Calculated properties

DFT-r2SCAN gives an O atom (bonded to 1 In and 2 Zn; to 1 In and 3 Zn without the defect; 1.88 Å from the defect) at interstitial H (charge +1; as a hydroxyl; nearest metals Zn at 2.4 Å, Zn at 2.5 Å, Zn at 2.6 Å, In at 2.7 Å and Zn at 2.9 Å) in non-crystalline InGaZnO4 (remark: such values missed their lab check; a learned potential made the glass; includes a lasting rearrangement of the glass) a nuclear quadrupole coupling constant C_Q of ¹⁷O of 2.87 MHz and a η (EFG) of 0.32.